Task: estimate the WC result for rutile MgF2 (space group P42/mnm) (started as Pnnm) (remark: doubtful: it includes the strain energy of another functional's geometry).
Answer: energy relative to the rutile structure -0.010 meV/atom

Task: estimate the hybrid DFT (HSE06) result for gamma-MgH2 (space group Pbcn) (started as Pbcn) (remark: doubtful: it includes the strain energy of another functional's geometry).
Answer: energy relative to the rutile structure 0.52 meV/atom